crystal & symmetry & system & functional & remark & result \\
\hline
Co2PdPtNi4 & P2/m & 1 + 1 superlattice & DFT-PBE & - & N(E) within ~0.4 eV of EF 1.289 states/eV per atom; spin polarization around the Fermi energy -68.42 %; largest local magnetic moment (spin contribution) 1.890 Bohr magnetons \\
tetragonal TaSiC₂ & No. 122 & - & DFT (LDA) & - & N(E) within ~0.4 eV of EF 0.471 states/eV per atom \\
TiRuPtCu & Pmmm & - & MS2 & doubtful & N(E) within ~0.4 eV of EF 0.664 states/eV per atom \\
rhombohedral Hf₃Zr₃C₂N₂ & No. 155 & SL with (m, n) = (1, 1) & DFT (LDA) & - & N(E) within ~0.4 eV of EF 0.583 states/eV per atom \\